Computed values

| Compound | Space group | System | Theory | Remark | Result | measured |
|---|---|---|---|---|---|---|
| VRuCoSi3 | R3m | neutral Ru vacancy (Vac_Ru), 24-atom supercell, elemental reference states | HSE06 | doubtful: it includes the strain energy of another functional's geometry | ΔEf 1.40 eV | - |
| MoTe2 | P63mc | sheet, 3 layers | r2SCAN+rVV10 | - | cleavage energy 0.35 J/m2 | - |
| Au3Ag | Pmm2 | - | PBEsol | - | optical reflectivity at a wavelength of 589 nm 68.72 %; n(589 nm) 1.133; k at 589 nm 3.152; n(193 nm) 1.439; k at 193 nm 1.350 | - |
| MnNiZn3Cd3 | Amm2 | - | r2SCAN | - | density of states within about 0.4 eV of the Fermi energy 0.354 states/eV per atom; spin polarization around the Fermi energy -15.02 %; largest local magnetic moment (spin contribution) 3.774 μB | - |
| HgP2 | P-3m1 | neutral P vacancy (V_P), 27-atom cell, P-rich growth conditions | HSE06+D3(BJ) | doubtful: it includes the strain energy of another functional's geometry | ΔEf 2.42 eV | - |
| Zr2Cu2P3 | P-1 | Sb at the P position (Sb_P) (next to 4 Cu and 3 Zr), on 1 of 12 sublattice sites | HISS | - | density of states within about 0.4 eV of the Fermi energy 0.268 states/eV per atom | - |
| scheelite-type YVO4 | - | - | DD-r2SCANH | - | theoretical widest band gap in the vicinity of the Fermi level 5.136 eV; theoretical E_LUMO − E_HOMO 5.136 eV | YVO4 (I41/amd): band gap = 3.8 eV |
| TiRhAs | F-43m | - | DD-RSH-CAM | - | theoretical VBM–CBM gap 1.56 eV | - |
| SnZnSSe | P3m1 | nanosheet, 3L | r2SCAN+rVV10 | - | directional harmonic mean hole mass ⟨1/mh*⟩⁻¹ 2.250 m0 | - |
| In7AlP8 | Fmm2 | neutral In vacancy (site 2 of 3), 32-atom cell, from the pure elements | PBEsol | doubtful | ΔEf 4.13 eV | - |
| HfZr5In6 (001) | Immm | 19.8-Å-thick slab | HISS | - | theoretical VBM–CBM gap 0.00 eV | - |
| Zn2Cr3O8 (100) | C2/m | 4.7-Å-thick slab | r2SCAN | - | density of states within about 0.2 eV of the Fermi energy 0.379 states/eV per atom; spin polarization around the Fermi energy 100 %; largest local magnetic moment (spin contribution) 1.959 μB | - |
| Ca5RhPd4 (110) | P4/mmm | 5.0-Å-thick slab | HSE06 | doubtful: it includes the strain energy of another functional's geometry | surface energy γ 0.75 J/m2 | - |
| La3Ga2Ge4 | C2/m | (110) surface, 12.0 Å film | r2SCAN+SOC | - | theoretical VBM–CBM gap 0.00 eV | - |
| Ca4N2ClI | R-3m | - | PBEsol | - | directional harmonic mean hole mass ⟨1/mh*⟩⁻¹ 0.565 m0; G_VRH 38.98 GPa; modulus of elasticity (Hill average) 96.04 GPa; elastic modulus C11 127.8 GPa; elastic modulus C12 36.94 GPa | - |
| Sn2S3Te | - | Bi substituting for Sn (next to 4 S and 2 Te) in a sheet, 1 in 12 | HISS | - | ionization potential 6.45 eV | - |